DFT results

TASK gives an O vacancy near the interface of orthorhombic HfO2(100) on amorphous SiO2 (at a depth of 3.0 Å in amorphous SiO2 from interface 1, 2-fold coordinated by Si) (remark: one site in one model; the same calculation in HSE06 missed its lab check) a defect charge transition energy (+2/0) above the valence band edge of orthorhombic HfO2 of 1.81 eV.